Calculated properties

[ωB97M-V//r2SCAN+rVV10] NH2/NH-terminated amorphous Si3N4 (4.3 NH2/nm², 4.3 NH/nm²), reaction N-H* + Al(iBu)3 → N-Al(iBu)2* + isobutane (Al(iBu)3 = triisobutylaluminium), 2.33 nm² cell (remark: r2SCAN+rVV10 missed its lab check on barriers; a lower path may exist; its edge-sharing tetrahedra may be unusually reactive; one patch of a glass that a learned potential made; the slab has a lower form): activation barrier relative to the adsorbed state = 1.31 eV, E_TS − E(separated reactants) = -0.78 eV
[RPBE//r2SCAN+rVV10] TiN (100), bare, reaction Ir(acac)3 → IrC5H7O2* + C5H7O2* + C5H7O2* (in which further bonds part too; Ir(acac)3 = tris(acetylacetonato)iridium), 1.78 nm² cell (remark: r2SCAN+rVV10 missed its lab check on barriers; a structure isn't fully relaxed; the adsorbed molecule has a nearly broken bond): activation barrier relative to the adsorbed state = -0.02 eV
[optB88-vdW//r2SCAN+rVV10] amorphous HfO2 at an OH density of 6.7 per nm² on which Ru(cymene)(chd) has bound as O-Ru(cymene)(chd·H)* by taking H from a surface O-H*, reaction Ru(cymene)(chd·H)* + H2 → Ru(chd·H)(H2)* + cymene (with the co-reactant's H-H bond parted), 1.19 nm² cell (remark: not checked against measurements; a lower path may exist; a structure isn't fully relaxed; crowded by its periodic images; one patch of a glass that a learned potential made; the saddle may be that of another motion): activation barrier relative to the adsorbed state = 1.37 eV, E_TS − E(separated reactants) = 1.22 eV
[ωB97M-V//r2SCAN+rVV10] hydroxylated monoclinic ZrO2(-111), with 4.5 bridging OH per nm², carrying the product of Ru(dmbd)(CO)3 → Ru(dmbd)(CO)2* + CO, reaction Ru(dmbd)(CO)2* + H2 → RuH(CO)2(dmbd·H)*, 1.33 nm² cell (remark: not checked against measurements; an unconfirmed saddle): activation barrier relative to the adsorbed state = 1.48 eV, E_TS − E(separated reactants) = 1.26 eV